Simulation summary

Compound; Symmetry; System; Theory; Remark; Result
rhombohedral BiFeO3; -; +3.6% [0001]/[11-20] shear strain; DFT-HSE06; -; "mean nearest-neighbor separation 1.993 Å; distance from bismuth to the closest atom in its first coordination shell 2.204 Å; d_max from Bi to its first coordination shell 2.646 Å"
LaScAl2O6; Imm2; +1.6% biaxial strain in the (001) plane; MACE-MPA-0 (machine-learned potential); -; atomic volume 10.8 Å³/atom
CdFeRh4Al2; #123; -; DFT-r2SCAN; -; "elastic stiffness c13 147.7 GPa; elastic stiffness c33 298.4 GPa; elastic stiffness c44 110.4 GPa; maximum local spin moment 3.458 μ_B; VRH Poisson's ratio 0.293; aggregate compressional wave velocity VP 5.905 km s⁻¹"
Li2YSbS4; #119; -; DFT-HSE06; doubtful: the k-mesh, or the interpolation on it, may be too coarse; "strong-absorption edge at α = 10 × 10⁴ cm⁻¹ 0.215 eV; reflectance at 589 nm 80.35 %; index of refraction n for 589 nm light 0.950; imaginary part of the refractive index at 589 nm 3.941"